Simulation summary

tetragonal Ti₂NbPd₉ in P4/mmm, neutral V_Pd defect (site 4 of 4), pure-element reservoirs, 48-atom supercell | r2SCAN meta-GGA | defect formation energy: 2.10 eV